We ran DFT-PBEsol on CuAlTi₂O₆ (R3) and found that its lowest optical phonon frequency at Γ (imaginary shown as negative) is 85.79 1/cm. We ran PET-OMat-S (machine-learned potential) on In2NAs (R3m) (-3% biaxial strain in the (0001) plane, other dimensions held) and found that its lowest optical phonon frequency at Γ (imaginary shown as negative) is 49.11 1/cm. When Ru₂GeSi (P2₁) (-0.75% uniaxial strain along [010]) is calculated with DFT-PBE, the lowest optical phonon frequency at Γ (imaginary shown as negative) is 131.6 1/cm. We ran DFT-PBE on HgZnSe₂ (P3m1) and found that its lowest optical phonon frequency at Γ (imaginary shown as negative) is 31.92 1/cm. We ran PBE+D3(BJ) on BiSbS₃ (R3m) and found that its lowest optical phonon frequency at Γ (imaginary shown as negative) is 49.31 1/cm. When InGaN2 (P3m1) (at 8 GPa) is calculated with PBE+D3(BJ), the lowest optical phonon frequency at Γ (imaginary shown as negative) is 98.25 1/cm. We ran DFT-PBE on MgZn₄S₅ (R3m) (+3% biaxial strain in the (0001) plane) and found that its lowest optical phonon frequency at Γ (imaginary shown as negative) is 45.12 1/cm, its ε∞ (isotropic average) is 5.563 and its long-wavelength refractive index n∞ averaged over polarisation directions is 2.359. We ran Stillinger-Weber (force field) on Hg5Zn3S7Se (P3m1) and found that its lowest optical phonon frequency at Γ (imaginary shown as negative) is 22.29 1/cm. We ran MACE-MPA-0 (machine-learned potential) on GaAl₂BN₄ (P3m1) and found that its lowest optical phonon frequency at Γ (imaginary shown as negative) is 119.7 1/cm. When 1T-hafnium(IV) sulfide (+1.5% biaxial strain in the (0001) plane) is calculated with MACE-MPA-0+D3(BJ) (machine-learned potential), the lowest optical phonon frequency at Γ (imaginary shown as negative) is 165.7 1/cm. When InAlSb₂ (P-4m2) is calculated with CHGNet 0.3.0 (machine-learned potential), the lowest optical phonon frequency at Γ (imaginary shown as negative) is 21.61 1/cm. We ran PET-OMAD-S (machine-learned potential) on MgAl₄HfN₆ (Cm) and found that its lowest optical phonon frequency at Γ (imaginary shown as negative) is 174.7 1/cm. When In₂SbCl (Pmn2₁) (-1% uniaxial strain along [010]) is calculated with DFT-PBEsol, the lowest optical phonon frequency at Γ (imaginary shown as negative) is 12.52 1/cm. We ran MACE-MPA-0 (machine-learned potential) on HfZrGe₂O₈ (Pm) and found that its lowest optical phonon frequency at Γ (imaginary shown as negative) is 74.12 1/cm. We ran MACE-MPA-0 (machine-learned potential) on SnAs₂S₂Te₂ (I-4m2) and found that its lowest optical phonon frequency at Γ (imaginary shown as negative) is -252.1 1/cm. We ran rev-vdW-DF2 on h-boron nitride (-0.75% biaxial strain in the (0001) plane) and found that its lowest optical phonon frequency at Γ (imaginary shown as negative) is 34.25 1/cm. We ran DFT-PBEsol on Sc2O3 (R-3c) (-3% uniaxial strain along [1-100]) and found that its lowest optical phonon frequency at Γ (imaginary shown as negative) is 203.1 1/cm. When lanthanum lutetium oxide (P3m1) (-0.8% biaxial strain in the (0001) plane) is calculated with MACE-MPA-0 (machine-learned potential), the lowest optical phonon frequency at Γ (imaginary shown as negative) is 81.78 1/cm. When a freestanding sheet of B₂PN (+1.5% biaxial strain in its plane) is calculated with MACE-MPA-0 (machine-learned potential) (remark: doubtful: it relaxed to a cell whose proportions differ from the given one's by over 8%), the lowest optical phonon frequency at Γ (imaginary shown as negative) is 113.5 1/cm. When ringwoodite (dimagnesium silicate) (+1.8% shear strain between [001] and [110]) is calculated with DFT-PBE, the lowest optical phonon frequency at Γ (imaginary shown as negative) is 190.7 1/cm. We ran BLYP on Sn₂GeSiO₈ (Pmmm) and found that its lowest optical phonon frequency at Γ (imaginary shown as negative) is -153.6 1/cm. When Sn₂ZrTiO₆ (P4mm) is calculated with SevenNet-0 (machine-learned potential), the lowest optical phonon frequency at Γ (imaginary shown as negative) is -51.79 1/cm. We ran DFT-PBE on ScInN₂ (R-3m) and found that its lowest optical phonon frequency at Γ (imaginary shown as negative) is 98.93 1/cm, its ε∞ (isotropic average) is 9.971 and its long-wavelength refractive index n∞ averaged over polarisation directions is 3.158. We ran PET-MAD-S 1.6 (machine-learned potential) on La₂Ag₄AlGa (R-3m) and found that its lowest optical phonon frequency at Γ (imaginary shown as negative) is 31.34 1/cm.